Simulation summary

Crystal  Space group  Theory  Calculated E_onset − Eg [eV]  Lowest photon energy with direct absorption coefficient α_dir ≥ 10 μm⁻¹ [eV]  Coefficient of direct absorption for 589 nm light [per μm]  Ideal PCE at 0.5 μm absorber thickness (direct transitions only) [%]
FeSr3NaO6  #167  r²SCAN+U shifted to the HSE06 gap  0.08  2.88  0.00  8.0
Ga2EuSe2S2  #66  r²SCAN+rVV10 shifted to the HSE06 gap  0.11  2.76  0.00  15.9
AgScSnSeS2  Cmcm  r²SCAN shifted to the HSE06 gap  0.76  2.17  2.5  11.6
Cu2YLaO2Se2  #99  r²SCAN shifted to the HSE06 gap  0.06  3.27  0.00  13.3
PaScTe4  #12  r²SCAN+rVV10 shifted to the HSE06 gap  0.33  2.10  10  22.7
TcAg2Br6  #148  r²SCAN+rVV10 shifted to the HSE06 gap  0.07  2.26  0.89  19.7
Rb2MgPa2Se6  C2/m  r²SCAN+rVV10 shifted to the HSE06 gap  0.14  4.40  0.00  12.5
V4O7F5  #1  r²SCAN+U shifted to the HSE06 gap  0.24  2.96  0.00  6.4